First-principles data

With r2SCAN+rVV10, we obtain for ferroelectric t-PbZr₀.₅Ti₀.₅O₃(001) (space group P4mm) between O-terminated IrO₂(101) electrodes in short circuit (11 cation planes thick, ending in PbO, ordered alloy, rutile IrO2 strained to fit the film, single domain, at the interface that the polarization points toward) (remark: not checked against measurements; the electrode is strained by up to 5.9%; an interface reacted) an interface distance d from the film's terminal cations to the electrode's first atomic layer of 1.71 angstrom, a buckling of the first electrode layer of 0.36 angstrom, a total Bader charge in the interface-side half of the electrode slab of -2.90 e/nm², an average Bader charge per O atom in the film's outermost O layer of -1.19 e and a maximum height of the film's O atoms above its outermost cation plane of -0.07 angstrom.
With r2SCAN+rVV10, we obtain for a (001)-oriented ferroelectric KNbO₃ film (P4mm) sandwiched between short-circuited rhodium-terminated RhAl(001) electrodes (16 cation planes thick, ending in NbO2 below and KO above, CsCl-type RhAl strained to fit the film, abrupt single-domain model, polarized toward the top interface, reached by spontaneous reversal from the opposite polarity, at the interface that the polarization points away from) (remark: not checked against measurements; the electrode is strained by up to 5.6%) an interface distance d from the film's terminal cations to the electrode's first atomic layer of 2.18 angstrom, a buckling of the first electrode layer of 0.00 angstrom, a total Bader charge in the interface-side half of the electrode slab of 0.53 e/nm², an average Bader charge per O atom in the film's outermost O layer of -1.17 e and a maximum height of the film's O atoms above its outermost cation plane of 0.07 angstrom.
Calculations on a shorted capacitor of tetragonal (P4mm) KNbO3 (001) between NbO2-ended SrNbO3(001) electrodes (17 cation planes thick, ending in KO, cubic perovskite SrNbO3 strained to fit the film, started as one domain, polarity named as it started, at the interface that the polarization points toward) with r2SCAN+rVV10 (remark: not checked against measurements; the film split into two opposed domains, so its polarization and field are only means) yield an interface distance d from the film's terminal cations to the electrode's first atomic layer of 2.20 angstrom, a buckling of the first electrode layer of 0.24 angstrom, a total Bader charge in the interface-side half of the electrode slab of 2.52 e/nm², an average Bader charge per O atom in the film's outermost O layer of -1.20 e and a maximum height of the film's O atoms above its outermost cation plane of 0.19 angstrom.
With r2SCAN+rVV10, we obtain for a shorted capacitor of polar (Pca21) HfO2 (001) between W(110) electrodes (8 cation planes thick, bcc W strained to fit the film, abrupt single-domain model, polarization counted from cubic fluorite, with 1/2 O added and 1/2 H added for each outermost cation at its top interface, polarized away from the top interface, at the interface that the polarization points toward) (remark: not checked against measurements) an interface distance d from the film's terminal cations to the electrode's first atomic layer of 2.56 angstrom, a buckling of the first electrode layer of 0.35 angstrom, a total Bader charge in the interface-side half of the electrode slab of -0.14 e/nm², an average Bader charge per O atom in the film's outermost O layer of -1.26 e and a maximum height of the film's O atoms above its outermost cation plane of 0.87 angstrom.
Calculations on a short-circuited IrAl(001)/Ga₀.₆₇Sc₀.₃₃N(0001)/IrAl(001) capacitor with a wurtzite film and Ir-terminated electrodes (8 cation planes thick, ordered alloy with zigzag chains of the rarer cation, CsCl-type IrAl strained to fit the film, abrupt single-domain model, at the interface that the polarization points toward) with r2SCAN+rVV10 (remark: not checked against measurements) yield an interface distance d from the film's terminal cations to the electrode's first atomic layer of 2.09 angstrom, a buckling of the first electrode layer of 0.16 angstrom, a total Bader charge in the interface-side half of the electrode slab of -3.14 e/nm², an average Bader charge per N atom in the film's outermost N layer of -1.61 e and a maximum height of the film's N atoms above its outermost cation plane of -0.29 angstrom.
Calculations on a TaN(111)(Ta-terminated)/ZrO₂(001)/TaN(111)(Ta-terminated) supercell in short circuit, with ZrO₂ in the monoclinic P21/c phase (8 cation planes thick, clamped to the polar phase's lattice, twofold axis a along the polar phase's long axis, rock-salt TaN strained to fit the film, abrupt single-domain model, at the wider of its two interfaces) with r2SCAN+rVV10 (remark: not checked against measurements; the film reconstructed here) yield an interface distance d from the film's terminal cations to the electrode's first atomic layer of 2.61 angstrom, a buckling of the first electrode layer of 0.42 angstrom, a total Bader charge in the interface-side half of the electrode slab of 3.79 e/nm², an average Bader charge per O atom in the film's outermost O layer of -1.34 e and a maximum height of the film's O atoms above its outermost cation plane of 1.41 angstrom.
Calculations on a shorted FeCAP made of (001)-oriented Pca21 Hf₀.₅Zr₀.₅O₂ and (100)-oriented, oxygen-terminated RuO₂ electrodes (8 cation planes thick, ordered alloy, rutile RuO2 strained to fit the film, abrupt single-domain model, polarization counted from cubic fluorite, with 1/2 N added for each outermost cation at its top interface, polarized toward the top interface, at the interface that the polarization points away from) with r2SCAN+rVV10 (remark: not checked against measurements) yield an interface distance d from the film's terminal cations to the electrode's first atomic layer of 1.72 angstrom, a buckling of the first electrode layer of 0.35 angstrom, a total Bader charge in the interface-side half of the electrode slab of -0.52 e/nm², an average Bader charge per O atom in the film's outermost O layer of -1.01 e and a maximum height of the film's O atoms above its outermost cation plane of 1.57 angstrom.
With r2SCAN+rVV10, we obtain for a shorted capacitor of tetragonal (P42/nmc) Hf0.5Zr0.5O2 (100) between Rh(110) electrodes (8 cation planes thick, ordered alloy, clamped to the polar phase's lattice, pseudocubic indices, fourfold axis in the plane along the polar phase's long axis, fcc Rh strained to fit the film, abrupt single-domain model, at the narrower of its two interfaces) (remark: not checked against measurements; the film didn't stay uniform, so its phase and any polarization are only the starting ones; the film reconstructed here) an interface distance d from the film's terminal cations to the electrode's first atomic layer of 2.69 angstrom, a buckling of the first electrode layer of 0.32 angstrom, a total Bader charge in the interface-side half of the electrode slab of 0.06 e/nm², an average Bader charge per O atom in the film's outermost O layer of -1.21 e and a maximum height of the film's O atoms above its outermost cation plane of 1.07 angstrom.
With r2SCAN+rVV10, we obtain for a short-circuited asymmetric capacitor of tetragonal PbTiO₃ (001) (P4mm) on SrRuO₃(001) with SrO termination, topped by Al(001) (17 cation planes thick, ending in TiO2, cubic perovskite SrRuO3 and fcc Al strained to fit the film, abrupt single-domain model, polarized away from the top interface, at the interface that the polarization points away from) (remark: not checked against measurements; an electrode reconstructed) an interface distance d from the film's terminal cations to the electrode's first atomic layer of 2.29 angstrom, a buckling of the first electrode layer of 0.00 angstrom, a total Bader charge in the interface-side half of the electrode slab of 7.02 e/nm², an average Bader charge per O atom in the film's outermost O layer of -1.43 e and a maximum height of the film's O atoms above its outermost cation plane of 0.45 angstrom.
With r2SCAN+rVV10, we obtain for a short-circuited metal-insulator-metal stack (metal: W(110), insulator: wurtzite Al₀.₆₇Sc₀.₃₃N(0001)) (8 cation planes thick, ordered alloy with zigzag chains of the rarer cation, bcc W strained to fit the film, abrupt single-domain model, with 2/3 N added for each outermost cation at its top interface, polarized toward the top interface, at the interface that the polarization points away from) (remark: not checked against measurements) an interface distance d from the film's terminal cations to the electrode's first atomic layer of 2.58 angstrom, a buckling of the first electrode layer of 0.27 angstrom, a total Bader charge in the interface-side half of the electrode slab of 3.41 e/nm², an average Bader charge per N atom in the film's outermost N layer of -2.00 e and a maximum height of the film's N atoms above its outermost cation plane of 0.92 angstrom.
With r2SCAN+rVV10, we obtain for a shorted capacitor of wurtzite Ga0.67Sc0.33N (0001) between Zr-ended ZrB2(0001) electrodes (8 cation planes thick, ordered alloy with zigzag chains of the rarer cation, AlB2-type ZrB2 strained to fit the film, single domain, at the interface that the polarization points away from) (remark: not checked against measurements; an interface reacted) an interface distance d from the film's terminal cations to the electrode's first atomic layer of 2.41 angstrom, a buckling of the first electrode layer of 0.00 angstrom, a total Bader charge in the interface-side half of the electrode slab of 6.69 e/nm², an average Bader charge per N atom in the film's outermost N layer of -1.80 e and a maximum height of the film's N atoms above its outermost cation plane of 0.78 angstrom.
With r2SCAN+rVV10, we obtain for a shorted capacitor of polar (Pca21) Hf0.5Zr0.5O2 (001) between Mo(110) electrodes (8 cation planes thick, ordered alloy, bcc Mo strained to fit the film, abrupt single-domain model, polarization counted from cubic fluorite, with Nb in place of the metal of the electrode's first plane at its top interface, polarized away from the top interface, at the interface that the polarization points toward) (remark: not checked against measurements) an interface distance d from the film's terminal cations to the electrode's first atomic layer of 2.55 angstrom, a buckling of the first electrode layer of 0.36 angstrom, a total Bader charge in the interface-side half of the electrode slab of 0.22 e/nm², an average Bader charge per O atom in the film's outermost O layer of -1.26 e and a maximum height of the film's O atoms above its outermost cation plane of 1.13 angstrom.
Calculations on a shorted capacitor of wurtzite Zn0.67Mg0.33O (0001) between Al-ended RhAl(001) electrodes (8 cation planes thick, ordered alloy with zigzag chains of the rarer cation, CsCl-type RhAl strained to fit the film, single domain, at the interface that the polarization points toward) with r2SCAN+rVV10 (remark: not checked against measurements; the electrode is strained by up to 5.8%; an interface reacted; the film reconstructed here) yield an interface distance d from the film's terminal cations to the electrode's first atomic layer of 2.63 angstrom, a buckling of the first electrode layer of 0.30 angstrom, a total Bader charge in the interface-side half of the electrode slab of 4.19 e/nm², an average Bader charge per O atom in the film's outermost O layer of -1.51 e and a maximum height of the film's O atoms above its outermost cation plane of 1.43 angstrom.
With r2SCAN+rVV10, we obtain for a short-circuited metal-insulator-metal stack (metal: Mo(110), insulator: wurtzite Al₀.₆₇Sc₀.₃₃N(0001)) (8 cation planes thick, ordered alloy with zigzag chains of the rarer cation, bcc Mo strained to fit the film, abrupt single-domain model, with Hf in place of all the outermost cations at its top interface, polarized away from the top interface, at the interface that the polarization points away from) (remark: not checked against measurements) an interface distance d from the film's terminal cations to the electrode's first atomic layer of 2.69 angstrom, a buckling of the first electrode layer of 0.29 angstrom, a total Bader charge in the interface-side half of the electrode slab of 2.29 e/nm², an average Bader charge per N atom in the film's outermost N layer of -1.65 e and a maximum height of the film's N atoms above its outermost cation plane of 1.25 angstrom.
With r2SCAN+rVV10, we obtain for a shorted capacitor of tetragonal (P4mm) PbTiO3 (001) between Au(001) electrodes (16 cation planes thick, ending in TiO2 below and PbO above, fcc Au strained to fit the film, abrupt single-domain model, polarized toward the top interface, reached by spontaneous reversal from the opposite polarity, at the interface that the polarization points away from) (remark: not checked against measurements; the electrode is strained by up to 5.7%; the film reconstructed here) an interface distance d from the film's terminal cations to the electrode's first atomic layer of 2.55 angstrom, a buckling of the first electrode layer of 0.03 angstrom, a total Bader charge in the interface-side half of the electrode slab of 1.68 e/nm², an average Bader charge per O atom in the film's outermost O layer of -1.15 e and a maximum height of the film's O atoms above its outermost cation plane of 0.31 angstrom.
Calculations on a shorted capacitor of polar (Pca21) ZrO2 (111) between Ag(111) electrodes (6 cation planes thick, fcc Ag strained to fit the film, abrupt single-domain model, polarization counted from cubic fluorite, at the interface that the polarization points away from) with r2SCAN+rVV10 (remark: not checked against measurements; the electrode is strained by up to 6.2%) yield an interface distance d from the film's terminal cations to the electrode's first atomic layer of 3.28 angstrom, a buckling of the first electrode layer of 0.28 angstrom, a total Bader charge in the interface-side half of the electrode slab of 0.95 e/nm², an average Bader charge per O atom in the film's outermost O layer of -1.30 e and a maximum height of the film's O atoms above its outermost cation plane of 1.12 angstrom.
Calculations on a ferroelectric Pca2_1 Hf₀.₅Zr₀.₅O₂(001) film sandwiched between W(110) electrodes under short-circuit conditions (8 cation planes thick, ordered alloy, bcc W strained to fit the film, abrupt single-domain model, polarization counted from cubic fluorite, with Zr in place of all the outermost cations at its top interface, polarized toward the top interface, at the interface that the polarization points away from) with r2SCAN+rVV10 (remark: not checked against measurements) yield an interface distance d from the film's terminal cations to the electrode's first atomic layer of 2.80 angstrom, a buckling of the first electrode layer of 0.24 angstrom, a total Bader charge in the interface-side half of the electrode slab of 3.29 e/nm², an average Bader charge per O atom in the film's outermost O layer of -1.26 e and a maximum height of the film's O atoms above its outermost cation plane of 1.50 angstrom.